Pb at the Σ7 (321)[-111] symmetric tilt grain boundary in fcc Au, substituting on the most compressed Au site, one solute atom per 0.95 nm² by DFT (r2SCAN) (remark: this method missed its lab check) => E_seg vs. substitutional solute in bulk Au (E_seg < 0: segregation favored) -0.07 eV